Calculated properties

| crystal | symmetry | theory | result |
|---|---|---|---|
| AuTi₂Zn | P4/mmm | r²SCAN | reflectance (450 nm) 49 %; reflectance (550 nm) 47 %; reflectance (633 nm) 48 %; reflectance (650 nm) 49 % |
| LiSH | Ama2 | r2SCAN+SOC | valence spin splitting 0.00 meV; conduction spin splitting 0.00 meV |
| Ba2ZnFeO6 | Fm-3m | r2SCAN+U | magnetisation 0.37 T; spin polarisation at Fermi level -97 % |
| rock-salt SYb | - | r²SCAN | wavelength (dip in reflectance) 470 nm; reflectance (dip in reflectance) 14 % |
| ordered LaAs₀.₇₅P₀.₂₅ | Cmmm | r2SCAN+rVV10 | nearest neighbours (La–P) 3.05 Å; nearest neighbours (La–As) 3.07 Å |
| MnPd₂Pt₉ | P4/mmm | r²SCAN | plasma frequency 5.60 eV; rms Fermi velocity 3.72 ×10⁵ m/s; resistivity times mean free path 7.03 ×10⁻¹⁶ Ω m²; lowest plasma frequency 4.98 eV; highest plasma frequency 5.89 eV; resistivity times mean free path along best axis 6.47 ×10⁻¹⁶ Ω m² |
| Rh₂TaV₅ | P4̄m2 | r²SCAN | shear modulus 113 GPa; Young's modulus 291 GPa; Poisson ratio 0.29; density 9.50 g/cm³; hydrostatic bulk modulus 232 GPa; universal anisotropy index 0.35 |
| ordered Hf₀.₇₅Ti₀.₂₅N | Pm3̄m | r²SCAN | reflectance (450 nm) 75 %; reflectance (550 nm) 91 %; reflectance (633 nm) 91 %; reflectance (650 nm) 91 % |